Computed values

Rb2AuAs (Cmcm), on the lattice of Cs2AuAs; DFT (PBEsol) (remark: without LO-TO splitting); highest optical phonon frequency at Γ 200 cm^-1
Cd4HgS4Te (Imm2), +2% biaxial strain in the (001) plane, other dimensions held; Stillinger-Weber (force field) (remark: without LO-TO splitting); highest optical phonon frequency at Γ 365 cm^-1
MgLu<sub>2</sub>SiO<sub>6</sub> (R-3); MACE-MPA-0 (machine-learned potential) (remark: without LO-TO splitting); highest optical phonon frequency at Γ 690 cm^-1
Ba<sub>2</sub>MgO<sub>3</sub> (P-3m1); SG4 (remark: without LO-TO splitting); highest optical phonon frequency at Γ 474 cm^-1